compound  system  functional  remark  result
amorphous SiO2 with 4.1 OH per nm²  etch step (*O)3Si(OH) + HF(g) → (*O)3SiF + H2O(g) (HF replacing OH), at a site where one Si atom starts bonded to O at 1.59, O at 1.61, O at 1.64, O at 1.65 Å, 1.45 nm² cell  rev-vdW-DF2//r²SCAN+rVV10  r2SCAN+rVV10 missed its lab check on barriers; a lower path may exist; one patch of a glass that a learned potential made; one site of one small amorphous model; the surface is metastable, as it has a lower form  activation barrier relative to the adsorbed state 1.45 eV; energy of the TS referenced to the separated reactants 0.75 eV; reverse activation barrier relative to the adsorbed products 1.48 eV
NH<sub>2</sub>/NH-terminated amorphous Si<sub>3</sub>N<sub>4</sub> (4.3 NH<sub>2</sub>/nm², 4.3 NH/nm²)  reaction N-H* + hexyne → N-(hexyne·H)* (hexyne = 3-hexyne), 1.16 nm² surface unit cell  HSE06-D3(BJ)//r²SCAN+rVV10  r2SCAN+rVV10 missed its lab check on barriers; its edge-sharing tetrahedra may be unusually reactive; one patch of a glass that a learned potential made; the slab has a lower form  activation energy from the adsorbed state 1.98 eV; transition-state energy referenced to the reactants at infinite separation 1.15 eV
bare Ru(0001)  reaction IMe → C5H7N2* + H* (by C-H scission; IMe = 1,3-dimethylimidazol-2-ylidene), 1.01 nm² cell  rev-vdW-DF2//r²SCAN+rVV10  r2SCAN+rVV10 missed its lab check on barriers  activation energy from the adsorbed state 0.68 eV; transition-state energy referenced to the reactants at infinite separation -2.08 eV
(111) surface of iridium carrying 1.0 F per nm² on the terrace  etch step *Ir + *F → IrF(g) (the Ir is an adatom, and takes F from the terrace), surface unit cell of 1.02 nm²  r²SCAN+rVV10  not checked against measurements; another form of the site takes a further ligand with no barrier; the saddle may be that of another motion  E<sub>act</sub> 0.27 eV; reverse activation barrier relative to the adsorbed products 0.48 eV
amorphous TiO<sub>2</sub> film surface with an areal OH density of 4.1/nm²  reaction O-H* + MoCp2H2 → O-MoH(C5H5)2* + H2 (MoCp2H2 = bis(cyclopentadienyl)dihydridomolybdenum), 1.46 nm² surface unit cell  HSE06-D3(BJ)//r²SCAN+rVV10  r2SCAN+rVV10 missed its lab check on barriers; its electronic state is in doubt; one patch of a glass that a learned potential made  activation energy from the adsorbed state 1.50 eV; transition-state energy referenced to the reactants at infinite separation -0.09 eV
adsorbate-free Ge(001)-(2×1)  reaction PH3(g) → PH2* + H* (dissociative adsorption; PH2 goes to the Ga atom and H to the Ge atom) at the two atoms of one dimer (bare Ge and bare Ga), surface cell area 2.56 nm²  r²SCAN+rVV10  this method missed its lab check on barriers; the adsorbed state is at another site  activation barrier relative to the adsorbed state 1.25 eV
clean tungsten (110) surface  reaction Hf(OiPr)4 → C12H27HfO4* + H* (by C-H scission; Hf(OiPr)4 = tetraisopropoxohafnium), 1.48 nm² surface unit cell  optB88-vdW//r²SCAN+rVV10  r2SCAN+rVV10 missed its lab check on barriers  activation energy from the adsorbed state 0.70 eV; transition-state energy referenced to the reactants at infinite separation -2.87 eV
silicon (100) surface in the 2×1 reconstruction with one hydrogen atom at each end of every dimer  etch step (*O)2(*SiH)SiF + HF(g) → (*O)(*SiH)SiF2 + *OH (HF breaking the Si-O back bond; O inserted in two of its back bonds), 1.18 nm² supercell  r²SCAN+rVV10  this method missed its lab check on barriers  activation barrier relative to the adsorbed reactants 0.88 eV; ΔE‡ measured from the separated reactants 0.47 eV; reverse activation energy 1.09 eV
bare Pd(111)  etch step CCl4(g) → CCl3 (on 2 Pd) + Cl (on 3 Pd), where the CCl3 is held only through its Cl, with no bond from its C to the surface (CCl4 breaking its C-Cl bond), 1.05 nm² cell  RPBE//r²SCAN+rVV10  not checked against measurements; a barrierless path may exist; its electronic state is in doubt  activation barrier relative to the adsorbed state 0.08 eV; energy of the TS referenced to the separated reactants 0.65 eV; E<sub>a</sub>,overall (largest rise from any state to a later one) 0.65 eV
amorphous HfO<sub>2</sub> film surface with an areal OH density of 6.7/nm²  reaction O-[C4H12NSi]* + Hf(OtBu)4 → O-Hf(OtBu)3* + [C4H12NSi]OtBu (Hf(OtBu)4 = tetrakis(tert-butoxo)hafnium) at a full inhibitor layer of bis(dimethylamino)dimethylsilane (bound by SiMe2(NMe2)2 + H* → SiC4H12N* + C2H7N; 1.7 per nm²), 1.19 nm² surface unit cell  r²SCAN+rVV10  not checked against measurements; crowded by its periodic images; from a constrained structure, not a true saddle; one patch of a glass that a learned potential made  activation energy from the adsorbed state 2.40 eV
clean (110) surface of tantalum  etch step HF(g) → F (on 3 Ta) + H (on 3 Ta) (HF breaking its H-F bond), surface unit cell of 1.23 nm²  r²SCAN+rVV10  not checked against measurements; no saddle was found  E<sub>a</sub> from the initial state of the path 0.00 eV
Ge(110)-H surface  reaction BCl3(g) + H* → BCl2* + HCl(g) (exchange with a surface group; the two bonds swap partners) at a surface Ge atom, surface cell area 1.36 nm²  HSE06-D3(BJ)//r²SCAN+rVV10  not checked against measurements  activation barrier relative to the adsorbed state 1.70 eV; apparent barrier referenced to separated reactants 1.33 eV; E<sub>a</sub>,rev (from adsorbed products) 0.91 eV; overall reaction barrier, maximum energy rise from any state to a subsequent state, including product desorption 1.70 eV
α-AlF<sub>3</sub>(01-12) carrying one AlF<sub>3</sub> adspecies  ligand transfer F* + AlH(CH3)2 → H* + AlF(CH3)2, which hands H to the added Al atom (originally bonded to 5 F), surface unit cell of 1.92 nm²  ωB97M-V//r²SCAN+rVV10  r2SCAN+rVV10 missed its lab check on barriers; a lower path may exist; no saddle was found; the barrier may be largely the molecule's release from another site  activation barrier relative to the adsorbed state 2.15 eV
amorphous MoO<sub>3</sub> surface bearing 4.1 OH groups per square nanometer, a model of the native oxide on Mo metal  reaction O-H* + MoOF4 → O-MoF4(OH)*, 1.46 nm² surface unit cell  optB88-vdW//r²SCAN+rVV10  r2SCAN+rVV10 missed its lab check on barriers; from a constrained structure, not a true saddle; one patch of a glass that a learned potential made  activation energy from the adsorbed state 0.85 eV; transition-state energy referenced to the reactants at infinite separation -0.15 eV
wurtzite CoO(0001) with 5.7 bridging OH per nm² (a model of cobalt's native oxide)  reaction O-H* + Ru(EtCp)2 → O-Ru(EtCp)* + EtCpH (Ru(EtCp)2 = bis(ethylcyclopentadienyl)ruthenium), 1.40 nm² cell  r²SCAN+rVV10  this method missed its lab check on barriers  activation energy from the adsorbed state 1.88 eV; transition-state energy referenced to the reactants at infinite separation 0.83 eV
4H-SiC(000-1) with bilayer-height steps and H termination away from the reaction site  reaction SiH3* + H* → SiH2* + H2(g) (elimination from an adsorbed fragment; the group's H leaves with the other site's H) at two neighbouring atoms of a step's edge (Si-SiH3 and Si-H), surface cell area 2.62 nm²  HSE06-D3(BJ)//r²SCAN+rVV10 with a ωB97M-V cluster correction  not checked against measurements  E<sub>act</sub> 3.31 eV; E<sub>a</sub>,rev (from adsorbed products) 1.74 eV
otherwise clean Si(001)-2×1 with rebonded SB steps  reaction Br* + H* → HBr(g) (recombinative desorption) at two neighbouring rebonded atoms at a step's foot (Si-Br and Ge-H), 4.73 nm² cell  HSE06-D3(BJ)//r²SCAN+rVV10  r2SCAN+rVV10 missed its lab check on barriers; a structure isn't fully relaxed; no saddle was found; the steps were kept buckled, though a level form with spins is lower in some methods  E<sub>act</sub> 2.68 eV
clean TiN(100)  reaction MoO2Br2 → MoO2Br2* (between the inhibitors) at a full inhibitor layer of aniline (bound by aniline → C6H6N* + ½ H2; 4.5 per nm²), 1.78 nm² surface unit cell  r²SCAN+rVV10  not checked against measurements; its electronic state is in doubt; the top may be a constrained point on the way into the layer  activation energy from the adsorbed state 0.85 eV
H-covered GaN(0001), strained by −1.5% in its plane  reaction H* + H* → H2(g) (recombinative desorption) at two neighbouring top atoms (Ga-H and Ga-H), θ_H = 0.75 ML, cell area 1.02 nm²  HSE06-D3(BJ)//r²SCAN+rVV10  r2SCAN+rVV10 missed its lab check on barriers  E<sub>act</sub> 2.71 eV; E<sub>a</sub>,rev (from adsorbed products) 0.40 eV
(111) surface of aluminum carrying 3.6 H per nm² on the terrace  etch step *AlH + *H → AlH2(g) (the Al is an adatom, and takes H from the terrace), surface unit cell of 1.10 nm²  RPBE//r²SCAN+rVV10  not checked against measurements  E<sub>a</sub> from the initial state of the path 0.12 eV; reverse activation barrier relative to the adsorbed products 0.78 eV
bare Si<sub>0.75</sub>Ge<sub>0.25</sub>(001)-2×1 surface, epitaxially strained to silicon (−1.0%)  reaction As (adatom) + Si (top layer) → As (top layer) + Si (adatom) (an adatom's exchange into the top layer), surface cell area 2.36 nm²  HSE06-D3(BJ)//r²SCAN+rVV10  not checked against measurements; a bare dimer is flat rather than buckled in some state; one random arrangement of the alloy  E<sub>act</sub> 1.60 eV; reverse activation energy 1.31 eV
hydroxylated β-Ga2O3(010), with 5.8 terminal OH and 5.8 bridging OH per nm²  reaction O-H* + O-GaEt2* → (O)2GaEt* + C2H6 (later ligand exchange; following O-H* + GaEt3 → O-GaEt2* + C2H6; the grafted Ga is bonded to one O and one OH of the surface), 1.37 nm² cell  r²SCAN+rVV10  this method missed its lab check on barriers  E<sub>act</sub> 0.67 eV; E<sub>a</sub>,rev (from adsorbed products) 1.25 eV
amorphous Al<sub>2</sub>O<sub>3</sub> film surface with an areal OH density of 7.2/nm²  reaction C6H5S* + H2 → PhSH + H* at a full inhibitor layer of benzenethiol (bound by PhSH + OH* → C6H5S* + H2O; 2.7 per nm²), 1.11 nm² surface unit cell  optB88-vdW//r²SCAN+rVV10  r2SCAN+rVV10 missed its lab check on layers' densities and losses; a higher saddle may lie on the way; includes a surface proton's move; one patch of a glass that a learned potential made; other bonds change too; the reference surface relaxed to a lower form; the slab has a lower form  activation energy from the adsorbed state 1.43 eV